Computed values

Compound	Space group	Method	Result
rhombohedral Cd3(BO3)2	R-3c, No. 167	r2SCAN+rVV10	mean electron effective mass 0.35 electron masses
monoclinic NaBeBO3	Cc, No. 9	r2SCAN+rVV10	formation energy -2.51 eV per atom